Computed values

CmPd₃ (#221), neutral Pd_Cm, calculated in a cell of 32 atoms by r²SCAN → spin polarisation of the electronic states near the Fermi level 0.31 %, cell spin magnetic moment 7.433 μB, highest spin magnetic moment among all atomic sites 6.763 μB
Ga1 Mn1 Rh2 (110) (#225), 4.2 Å thick film by LDA → spin polarisation of the electronic states near the Fermi level 38.16 %, highest spin magnetic moment among all atomic sites 3.923 μB
Hf1 N4 Ti2 V1 (#99), Sn_Ti (site 1 of 2), on 1 of 8 sublattice sites by MS-B86bl → spin polarisation of the electronic states near the Fermi level 18.68 %, cell spin magnetic moment 7.322 μB, highest spin magnetic moment among all atomic sites 1.757 μB
Ag1 Al1 Co2 Cu4 (#25) by r²SCAN (remark: doubtful) → spin polarisation of the electronic states near the Fermi level -25.82 %
Ga2 Tb1 (112̄0) (#191), 4.2 Å thick film by optPBE-vdW → spin polarisation of the electronic states near the Fermi level -69.00 %, highest spin magnetic moment among all atomic sites 5.649 μB
In2 Ni1 Pd9 (#123), Cu_Pd (site 3 of 4), on 1 of 18 sublattice sites by HISS (remark: doubtful) → spin polarisation of the electronic states near the Fermi level -28.89 %, cell spin magnetic moment 4.055 μB, highest spin magnetic moment among all atomic sites 1.028 μB
cubic perovskite BaMoO3 (Pm-3m), Mn substituting for Mo, 1 in 8 by AM05 (remark: doubtful) → spin polarisation of the electronic states near the Fermi level 12.59 %
Fe1 Ni7 (#139) by PBEsol (remark: doubtful: the average over energy may be far from the value at the Fermi level itself, and can even change the other way) → spin polarisation of the electronic states near the Fermi level -58.21 %
Hf1 Pd3 (#221), Ti_Hf, on 1 of 8 sublattice sites by LDA (remark: doubtful) → spin polarisation of the electronic states near the Fermi level 23.09 %, cell spin magnetic moment 0.899 μB, highest spin magnetic moment among all atomic sites 0.579 μB
Co1 Pt1, (001)-cut slab, approx. thickness 7 Å, Rh instead of the outermost Pt by PBEsol → spin polarisation of the electronic states near the Fermi level -31.38 %, highest spin magnetic moment among all atomic sites 1.884 μB
Mo1 Se3 Ta1 Te1 (#25), Fe_Mo (next to 4 Se and 2 Te), 12.5% Fe-doped by r²SCAN+rVV10 → spin polarisation of the electronic states near the Fermi level -5.88 %, cell spin magnetic moment 2.152 μB, highest spin magnetic moment among all atomic sites 2.443 μB
Al8 Fe1 Rh2 (001) (#71), 10.7 Å thick film by HSE06 (remark: not the ground state) → spin polarisation of the electronic states near the Fermi level 2.86 %, highest spin magnetic moment among all atomic sites 2.311 μB
Cl4 Na1 O1 Os1 (#12) by optB88-vdW (remark: doubtful) → spin polarisation of the electronic states near the Fermi level -3.74 %, highest spin magnetic moment among all atomic sites 0.065 μB